Calculated properties

HBr adsorbed on Ge(100)-(2×1), with one OH and one H on each dimer, and every OH on the same side of the row, coverage 0.78 per nm², intact / r²SCAN+rVV10 (remark: at best metastable, as a reacted form is lower in r2SCAN+rVV10) / q_ads (Bader, net): 0.00 e / shift in the local vacuum level above the surface upon adsorption: 0.08 eV
single F-for-O substitution in a low-density model of amorphous InGaZnO4 at 4.75 g/cm³, where the host O had one 2.06 Å bond to Zn and two bonds to In of 2.07 and 2.09 Å / DFT-r2SCAN (remark: a learned potential made the glass; not checked against measurements; one site in one model) / reaction energy ΔE for V_O (charge 0) + ½F2 → filled site (charge +1) with EF at the conduction band minimum (negative if favourable): -3.63 eV / reaction energy ΔE for V_O (charge +2) + ½F2 → filled site (charge +1) with EF at the conduction band minimum (negative if favourable): -4.26 eV
SiH3(NiPr2) on an otherwise clean Ni(111) surface, intact molecule, surface coverage 1.20 nm^-2 / vdW-DF2 (remark: the same calculation in r2SCAN+rVV10 missed its lab check; at best metastable, as a reacted form is lower in r2SCAN+rVV10) / adsorbate binding energy Eb (more negative = stronger binding): -0.58 eV
monolayer of MoS2 atop a polar Ga2S3 monolayer isostructural with α-In2Se3, MoS2 (2×2) rotated 30° on the six-coordinate face of the polar monolayer (√3×√3), the latter strained to match and polarized away from the interface / r²SCAN+rVV10 (remark: not checked against measurements) / VB offset (positive when the MoS2 edge lies above the polar layer's): 1.168 eV / valence band edge Ev of MoS2 referenced to the vacuum level beneath the polar layer: -4.578 eV / conduction band offset ΔEc (MoS2 minus polar layer): 0.806 eV / MoS2 CBM referenced to the vacuum level on the polar-layer side: -2.822 eV
clean (0001) surface of ruthenium in comparison with amorphous HfO2 bearing 6.7 OH per square nanometer, initial uptake of HfI4 after the inhibitor butylphosphonic acid (100 Pa; a layer with a one-molecule gap in each cell wherever it stays), p_precursor = 10 Pa / transition-state theory on optB88-vdW//r²SCAN+rVV10 (no better than guessing on published processes) (remark: r2SCAN+rVV10 missed its lab check on sticking probabilities; first steps on ideal surfaces, not a film's selectivity; one patch of a glass that a learned potential made; this approach missed its lab check on selectivity; uptake on HfO2 may be too high; uptake on Ru(0001) is rough) / log10 uptake rate on Ru(0001) minus log10 uptake rate on HfO2 at 150 °C: -14.5 / log10 uptake rate on Ru(0001) minus log10 uptake rate on HfO2 at 250 °C: -12.6
transition state for the gas-phase protolysis reaction SiHCl3 + N2H4 → SiHCl2NHNH2 + HCl, reaction path with 2S+1 = 1 / ωB97X-D3(BJ) / imaginary frequency magnitude: 162 1/cm / net Hirshfeld charge on the first reactant moiety: -0.29 e
glassy HfSiO4, reaction Si-O + H2 → Si-H + H-O of one molecule with one Si-O bond, at one 1.6 Å bond picked for a low product, with the attacked Si bonded to 4 O, and the leaving O to 2 Si at an angle of 130° to the bond, at the transition state / r²SCAN+rVV10 (remark: a learned potential made the glass; the attacked bond doesn't fully break) / wavenumber of the imaginary mode with the remaining glass immobilised: 1172 1/cm / separation between the Si under attack and the departing O: 1.73 angstrom / distance between the attacked Si and the attacking H of the molecule: 1.74 angstrom / d(H_attacking–H_transferred): 0.99 angstrom / distance d(O–H) between the leaving and transferred atoms: 1.27 angstrom
gaseous ZnFI⁺, doublet, cation of: fluoroiodozinc / ωB97X-D3(BJ) / zero-point energy correction: 0.069 eV